Simulation summary

MgCr2O(PO4)2 (Pnma, orthorhombic) by r2SCAN+U → mean atomic volume 11.0 Å³ per atom